DFT results

* C1 (CaF2-type) CoSi<sub>2</sub> with Ta substituted on Co sites at the Σ11 (113)[1-10] symmetric tilt grain boundary, one impurity atom per 0.94 nm²: r2SCAN meta-GGA (remark: not checked against measurements) solute segregation energy to the energetically preferred site from a substitutional site in bulk CoSi<sub>2</sub> (negative if bound) -1.76 eV